## CrMnCa₂O₆ [No. 12]
r²SCAN+U results
largest site-resolved magnetic moment: 2.53 μB
spontaneous magnetization: 0.00 T

## Cr3O4(OH)2 [Cm]
r²SCAN+U results
calculated direct band gap: 0.24 eV

## LiBrF₄ [No. 2]
r2SCAN results
formation energy per atom: -1.66 eV atom⁻¹

## OsLu₃C₄ [No. 71]
r2SCAN results
formation energy per atom: -0.43 eV atom⁻¹

## La₂KI₅ [No. 140]
r²SCAN+rVV10 results
density: 5.31 g/cc
energy relative to competing phases: 48 meV per atom
atomisation energy per atom: 3.70 eV atom⁻¹

## Al₂Na₂As₂O [No. 187]
r2SCAN results
density: 3.26 g/cc
energy relative to competing phases: 60 meV per atom
atomisation energy per atom: 3.79 eV atom⁻¹

## Ni5Sb [C2/m]
r2SCAN results
formation energy per atom: -0.03 eV atom⁻¹

## ReLaSi [No. 129], NM calculation
PBE results
density: 9.05 g/cc
atomisation energy per atom: 5.95 eV atom⁻¹
electronic DOS g(EF): 0.80 per eV per atom